Computed values

Task: estimate the HSE06 result for Sr2CoO4 in Pmmn.
Answer: calculated spin-resolved band gap (one channel) 2.16 eV